Calculated properties

The (100) facet of orthorhombic ordered Ga0.6Al0.4P in Imm2, #44 (5.8 Å thin film) was studied in r2SCAN, where its E_vac − E_VBM equals 5.73 eV.